{"compound": "(0001) BaAu3Bi3 surface", "space_group": "No. 176", "system": "9.6 Å film", "method": "DFT (r2SCAN)", "mean density of states in a window of roughly ±0.2 eV centred on E_F [states/eV per atom]": 0.359}
{"compound": "(110) ordered Mg0.8Zn0.2Y surface", "space_group": "No. 123", "system": "10.3 Å film", "method": "HSE12", "mean density of states in a window of roughly ±0.2 eV centred on E_F [states/eV per atom]": 0.897}
{"compound": "BaRhPd2Ga4", "space_group": "No. 166", "method": "DFT (PBEsol)", "mean density of states in a window of roughly ±0.2 eV centred on E_F [states/eV per atom]": 0.482, "isotropic shear modulus μ (Hill approximation) [GPa]": 34.13, "E_Hill [GPa]": 90.18, "elastic stiffness coefficient c11 [GPa]": 165.3, "elastic stiffness coefficient c12 [GPa]": 77.67, "elastic stiffness coefficient c13 [GPa]": 48.21}
{"compound": "(10-11) LaC8 surface", "space_group": "No. 191", "system": "9.5 Å film", "method": "r2SCAN+SOC", "mean density of states in a window of roughly ±0.2 eV centred on E_F [states/eV per atom]": 0.237}